First-principles data

rev-vdW-DF2 gives N-site Hf substitutional in a freestanding hexagonal BN sheet (remark: the same atoms are lower as another defect; such values missed their lab check) a transition level ε(+1/0) measured from the VBM of 0.56 eV, a (+1/0) charge transition level relative to the vacuum level of -5.42 eV, a transition level ε(0/-1) measured from the VBM of 3.06 eV and a (0/-1) charge transition level relative to the vacuum level of -2.91 eV.
r²SCAN ΔSCF on r²SCAN+rVV10 geometries gives a C atom (bonded to H, O and 2 C) of intact adsorbed iPrOH on HfO2(001) (monoclinic, hydroxylated, bridging OH at 7.6 nm⁻²) (coverage = 0.95/nm2) (remark: not checked against measurements) a carbon 1s core-level binding-energy shift relative to carbon bonded to H, O and 2 carbon in gaseous 2-propanol of -0.16 eV, an initial-state part of the C 1s shift (relative to C bonded to H, O and 2 C in gaseous iPrOH) of 1.03 eV and a final-state (screening) part of the C 1s shift (relative to C bonded to H, O and 2 C in gaseous iPrOH) of -1.19 eV.
LDA on r²SCAN+rVV10 geometries predicts that a shorted capacitor of wurtzite Al0.86Sc0.14N (0001) between Ti(0001) electrodes (8 cation planes thick, ordered alloy with zigzag chains of the rarer cation, hcp Ti strained to fit the film, single domain) (remark: the same calculation in HSE06 missed its lab check; an interface reacted) has an electron SBH at the interface on the tail side of the polarization vector of 0.57 eV, an electron Schottky barrier height with polarization pointing toward the interface of 1.54 eV, a p-type SBH (polarization away from the interface) of 2.77 eV and a Φp (P pointing toward the interface) of 1.80 eV.
LAK on r²SCAN geometries gives bulk BAs (F-43m) in which C substitutes for 6.25% of the As (N_C = 2.3×10²¹ cm⁻³) (periodically repeated neutral dopants, lattice constants fixed at the undoped r2SCAN values, no SOC) (remark: not checked against measurements) a v_doped/v_undoped (band velocity at the Fermi surface, supercell folding corrected) of 0.98, a retained spectral weight (unfolded band, Fermi surface) of 95 %, a C contribution to the band at the Fermi level of 2.9 % and a contribution of the replaced host atom to the band at the Fermi surface before doping of 3.4 %.
DFT-r2SCAN gives cleavage fracture on a (111) plane decorated with Rh_Ir substitutional defects in Ir (iridium) (No. 225) (Rh coverage 3.91 atoms nm⁻² or 1 per 4 primitive 1×1 cells, no net cell charge, cleavage through a 2.22 Å interlayer gap) (remark: this method missed its lab check) a relaxed ΔW_sep per Rh atom (bulk-to-surface E_seg, negative if embrittling) of -0.02 eV and a relative change in relaxed W_sep vs. the pure crystal of -0.3 %.
DFT-r2SCAN gives an O atom (bonded to 2 In and 1 Ga at 1.82 to 2.18 Å) in amorphous InGaO_x (In/Ga = 1/2) (pristine structure from quench run 8) (remark: such values missed their lab check; a learned potential made the glass) an oxygen-17 quadrupolar coupling C_Q of 5.19 MHz and an EFG asymmetry parameter η of 0.32.
LAK predicts that substitutional F on the O site in the Ti3AlC(001)/m-HfO2(001)/Ti3AlC(001) metal–insulator–metal stack (in monoclinic HfO2, 5.4 Å from the outermost electrode layer at interface 1, site with 3 Hf nearest neighbours, areal density 7.5×10¹³ cm⁻²) (remark: one site in one model; unstable Bader basins) has a Bader charge transfer from defect to electrode, in electrons gained by the electrode of 0.15 and a Bader effective charge of the F atom (negative = electrons gained) of -0.83 e.
r²SCAN+rVV10//rev-vdW-DF2 gives the elementary step P(CH3)2* → PCH3* + CH3* over Al/Cu-terminated η2-CuAl(001) with lattice axes ordered b < c < a (remark: the same calculation in rev-vdW-DF2 missed its lab check) an activation barrier relative to the adsorbed reactant of 1.88 eV.
PBEsol ΔSCF on r²SCAN+rVV10 geometries gives a surface Si atom (bonded to 4 Ni and Si, and to Ru of the adsorbate; 0.2 Å above the adsorbate-free surface's top heavy atom; one of 2 alike) beside intact adsorbed RuCp2 on bare NiSi(010), in the setting Pnma, whose b is the shortest axis (coverage 0.89 per nm²) (remark: its lab check passed, but had no case like this; the thin slab distorts; the surface is metastable, as it has a lower form; partly dissociated, with a bond stretched by over 18%) a Si 2p3/2 binding energy (referenced to the Fermi level, calibrated to one measured line) of 99.36 eV and a silicon 2p3/2 core-electron binding energy shift (ΔCEBE) from the same level in the substrate of -0.41 eV.
DFT-r2SCAN predicts that cleavage on the (111) plane of BeSe (F-43m) (cut between atomic planes 2.24 Å apart, with Be outermost on one side and Se on the other) (remark: not checked against measurements; may depend on the slab's thickness) has a relaxed work of separation W_sep in the 1×1 surface cell (both surfaces combined) of 3.49 J/m^2, an unrelaxed work of separation (both surfaces combined) of 3.75 J/m^2 and a rigid separation energy per cut bond of 2.71 eV.
r²SCAN+rVV10 gives the etch step *RuO + *Cl → RuOCl(g) (the Ru is an adatom, and takes Cl from the terrace) on Ru(10-10) with 1.1 Cl per nm² on its terrace (0.92 nm² cell) (remark: r2SCAN+rVV10's magnetism here may be an artefact; the saddle may be that of another motion) a TS Bader partial charge on the reacting Cl atom of -0.51 e.
RPBE//rev-vdW-DF2 predicts that Ti(N(CH3)2)2Cl2 adsorbed on Al-terminated γ-TiAl(110) precovered with 5.8 C2H5 per nm² (periodic surface cell of 1.37 square nanometres) (remark: the same calculation in rev-vdW-DF2 missed its lab check on clean surfaces; the surface itself rearranges; may include a further rebuilding of the surface) has an adsorption energy, with more negative values meaning stronger binding of 0.27 eV.
DFT-r2SCAN gives an O atom (bonded to 4 In at 2.10 to 2.23 Å) in amorphous In2O3 (pristine structure from quench run 7) (remark: such values missed their lab check; a learned potential made the glass) an oxygen-17 quadrupolar coupling C_Q of 4.50 MHz and an EFG asymmetry parameter η of 0.23.
RPBE//rev-vdW-DF2 predicts that adsorbed HN(CH3)2 on Pt(111) (remark: the same calculation in rev-vdW-DF2 missed its lab check) has an adsorption energy, with more negative values meaning stronger binding of -0.48 eV and an E_f [CH4(g)/NH3(g)/H2(g) reference] of 1.71 eV.
optB88-vdW//rev-vdW-DF2 predicts that an atomic H adsorbate on the Si termination of Mo3Si(110) after preadsorption of Cl to an areal density of 4.4 atoms/nm² (periodic surface cell of 1.35 square nanometres) (remark: the same calculation in rev-vdW-DF2 missed its lab check on clean surfaces) has an E_f [reference species: H2(g)] of -0.21 eV and an adsorption energy relative to that on the clean surface (positive = destabilized) of -0.18 eV.
DFT-r2SCAN gives an O atom (bonded to 4 Zn; 3.90 Å from the defect) at interstitial H (charge -1; as H on metal; nearest metals Zn at 1.6 Å, Zn at 1.9 Å, Zn at 2.1 Å, Zn at 3.0 Å and Zn at 3.1 Å) in amorphous InZnO_x (In/Zn = 1/5) (remark: not checked against measurements; a learned potential made the glass; usually not the lowest form at this charge; without the cell's charged background, about 0.2 eV higher per unit of positive charge; with the core hole its sign may differ) an O 1s XPS binding energy shift (initial-state approximation) referenced to the mean of all O sites in the defect-free film of -0.41 eV and an O 1s binding energy shift in the initial-state approximation, relative to the same atom without the defect of -0.23 eV.
r²SCAN+rVV10 gives the etch step F2(g) → F (on a further Ge and a further Si) + F (on the site's own Si), with the surface's Ge-Si parted (the first reaction of F2 near the Si-Ge dimer bond of (*Ge)2(*GeF)SiF) on Si0.5Ge0.5(100)-(2×1) surface, each dimer atom capped by one F (near the site: one Ge atom starts bonded to F at 1.74, Si at 2.40, Si at 2.41, Si at 2.46 Å, 1.22 nm² cell) (remark: one random arrangement of the alloy; the saddle may be that of another motion) a change in zero-point energy from the adsorbed state to the transition state of -0.01 eV and a ΔZPE‡ (separated reactants → TS) of 0.01 eV.
PBEsol on HSE06 geometries gives an O vacancy (charge 0; 0.5 Å into the amorphous Al2O3 from the interface; nearest its centre are Al at 1.4 Å, Al at 1.5 Å and O at 2.1 Å) in a stack of amorphous Al2O3/amorphous SiO2 heterostructure (remark: atoms' shifts narrowly missed their lab check; one small model of the interface) an initial-state contribution to the defect-induced Al 2p binding-energy shift of an atom 1.4 Å from the defect's center of 0.04 eV, an initial-state contribution to the defect-induced Al 2p binding-energy shift of an atom 1.5 Å from the defect's center of -0.62 eV, an initial-state contribution to the defect-induced O 1s binding-energy shift of an atom 2.1 Å from the defect's center of -0.17 eV, an initial-state contribution to the defect-induced O 1s binding-energy shift of an atom 2.3 Å from the defect's center of -0.14 eV, an initial-state contribution to the defect-induced O 1s binding-energy shift of an atom 2.6 Å from the defect's center of 1.42 eV and an initial-state Al 2p core-electron binding energy shift (ΔCEBE) induced by the defect on one atom lying 2.7 Å from its centre, the lower in value of 2 classes at that radius of -0.12 eV.
ωB97X-D3(BJ) gives the transition state for the gas-phase protolysis reaction TiI4 + HBr → TiBrI3 + HI (on the singlet potential energy surface) a Ti-I distance (breaking bond) of 2.80 Å, a MBO(Ti–I) for the breaking bond of 0.70, a H-Br distance (breaking bond) of 1.74 Å, a MBO(H–Br) for the breaking bond of 0.39, a Ti-Br distance (forming bond) of 2.57 Å and a Mayer bond order between the bond-forming Ti and Br atoms of 0.72.
r²SCAN+rVV10//rev-vdW-DF2 predicts that HCl* → Cl* + H* on Si-terminated tetragonal WSi2(112) with 7.2 preadsorbed N atoms per nm² (periodic surface cell of 1.24 square nanometres) (remark: the same calculation in rev-vdW-DF2 missed its lab check on clean surfaces' barriers; the saddle has no imaginary mode on a rigid slab; the surface itself rearranges) has a difference in gas-referenced transition-state energy between the covered and clean surfaces (covered − clean) of -0.08 eV.
ωB97X-D3(BJ) predicts that gas-phase ligand exchange between AlH(CH3)2 and BBr3 to form AlH(CH3)Br and BBr2CH3 has a ΔS_rxn at 298 K and 1 bar of 10.4 J/(mol K) and a reaction zero-point energy change ΔE_ZPE of 5.9 kJ/mol.
LDA on r²SCAN+rVV10 geometries gives polar orthorhombic Pca2₁ Hf0.5Zr0.5O2 with an O vacancy at the 180° domain wall on (010) (with the tetragonal pattern kept and the polar layers in register, cations ordered in planes that alternate along c, at -1% biaxial strain across the polar axis, charge 0, defect at (0.25, 0.75, 0.25) of the non-polar parent's cell, 3-fold O site, one defect per 53 Å² of wall, wall moving with oxygen staying in its cation tetrahedron) (remark: not checked against measurements; the wall slides freely from some places) an overall migration barrier of the domain wall past the defect in the easier direction of 0.214 eV and an overall DW propagation barrier across the defect site (harder direction) of 0.217 eV.
HSE06 on r²SCAN geometries gives a Ga atom (bonded to 4 O; 3.94 Å from the defect) at an O vacancy (charge +2; the missing O was bonded to 3 In; nearest metals In at 2.3 Å, In at 2.6 Å, Ga at 2.9 Å, In at 3.3 Å and Ga at 3.4 Å) in amorphous InGaO_x (In/Ga = 2/1) (remark: such values missed their lab check; a learned potential made the glass) a ⁷¹Ga quadrupolar coupling constant C_Q of -18.0 MHz.
DD-PBE0 on HSE06 geometries predicts that a pair made of a substitutional F impurity at the O site and a F interstitial defect in m-zirconia (charge -1, spin 1/2, on the O site with 3 Zr at a mean 2.09 Å, about C1 symmetry, nucleus: F with 3 Zr at 2.19 to 2.34 Å, 1 F at 2.27 Å and 1 O at 2.39 Å, part of the defect, 2.31 Å from the atom with the most spin) has an isotropic part of the fluorine-19 hyperfine coupling of 12.3 MHz, an anisotropic hf coupling A_aniso of ¹⁹F (A∥ = A_iso + 2A_aniso) of 10.9 MHz and a Voronoi spin population of the atom of 0.015 electrons.
r²SCAN+rVV10 on rev-vdW-DF2 geometries predicts that an ordered monolayer of the amine C18H39N (R-NH2 → RNH2*, R = octadecyl) on clean wz-ZnO(10-10) surface (coverage 3.98 molecules nm⁻², 2 per surface cell) (remark: not checked against measurements) has a per-molecule reaction energy ΔEr (from the uncoated surface and gaseous reactant, ΔEr < 0 favorable) of -2.97 eV.
rev-vdW-DF2 gives an ordered monolayer of the sulfonic acid C4H10O3S (R-SO3H → RSO3* + H*, R = butyl, H* on a surface anion) on unfunctionalized AlN(10-10) (coverage 4.32 molecules nm⁻², 2 per surface cell) (remark: this kind of calculation missed its lab check; such changes were mostly too negative) a surface-dipole contribution to the work function change on coating (vacuum-level step, no band bending) of -0.25 eV.
HISS predicts that an O vacancy near the interface of orthorhombic HfO2(100) on amorphous SiO2 (d = 2.1 Å from interface 2 into a-SiO2, local coordination 2 × Si) (remark: one site in one model; a metastable level in HSE06; not converged with the cell's size; the same calculation in HSE06 missed its lab check) has a thermodynamic transition level (+2/+1) with respect to the valence band maximum of orthorhombic HfO2 of 3.02 eV.
DFT-r2SCAN predicts that an O atom (bonded to 2 Ga and 1 Zn; 3.75 Å from the defect) at an O vacancy with one H 2.2 Å away (charge -1; as H on metal; the missing O was bonded to 1 Ga and 3 Zn; the metals nearest to the vacant site are Zn at 1.5 Å, Zn at 1.9 Å, Zn at 2.1 Å, Ga at 2.3 Å and Ga at 3.4 Å) in amorphous GaZnO_x (Ga/Zn = 1/1) (remark: not checked against measurements; a learned potential made the glass; the structure isn't a minimum in HSE06; metals trap two of the electrons; without the cell's charged background, about 0.2 eV higher per unit of positive charge; with the core hole its sign may differ) has an O 1s XPS binding energy shift (initial-state approximation) referenced to the mean of all O sites in the defect-free film of -0.12 eV and an O 1s binding energy shift in the initial-state approximation, relative to the same atom without the defect of -0.16 eV.
DFT-r2SCAN predicts that O-site Cl in amorphous In-Zn mixed oxide ([In]:[Zn] = 5:1) (on a threefold-coordinated O site with In neighbors at 2.04, 2.07 and 2.11 Å in the pristine host) (remark: a learned potential made the glass; not checked against measurements; one site in one model; it settled at another place or with other bonds) has a Fermi level, counted upwards from the conduction band minimum, at which the ion takes two electrons and parts into a neutral O vacancy and a distant ion (charge +1) of 1.26 eV.
RPBE ΔSCF on r²SCAN+rVV10 geometries gives a surface Ti atom (bonded to 5 N, and to Si of the adsorbate; level with the adsorbate-free surface's top heavy atom) beside reacted SiMe2Cl2 (split into C2H6ClSi (on Ti) and Cl (on Ti)) on clean (100)-oriented TiN surface (coverage = 0.86/nm2) (remark: its lab check passed, but had no case like this; other products may be lower) a titanium 2p3/2 core-electron binding energy shift (ΔCEBE) from the same level in the substrate of -0.01 eV.
DFT-PBEsol gives the Pd-site vacancy at the Si-terminated surface of the MnP-type PdSi(001) slab (unreconstructed surface, lowest-energy termination) (remark: not checked against measurements; its lowest form is Si vacancy plus Pd vacancy plus Si adatom; a lower form of the defect may exist; may depend on the cell's size; this ideal face wouldn't be stable in equilibrium) an E_f,eff (300 °C, stoichiometric bulk reference) of -1.12 eV.
DFT (LDA) gives rock salt Al0.75Sc0.25N with Ti on 8.33% of the cation sites and C on 8.33% of the anion sites (stress-free, one quasi-random Al32Sc12Ti4C4N44 cell) (remark: not checked against measurements) an a of 4.165 Å.